Cu₂CoTi (Pmmm), (110)-oriented surface, 4.3-Å-thick slab
functional: revPBE
remark: doubtful
work function: 4.2 eV

SrBiO2I (Cmcm), (100) surface, 11.7 Å film
functional: PBEsol
calculated bandgap energy: 1.6 eV

BeLiAs (P4/nmm), (100)-oriented surface, 7.5-Å-thick slab
functional: LDA
ionization potential: 4.4 eV

Ti2ZrN3 (I4/mmm), Na substituting for Ti, 1 in 10
functional: PET-OMAD-S (machine-learned potential)
substitution energy E_sub: 2.9 eV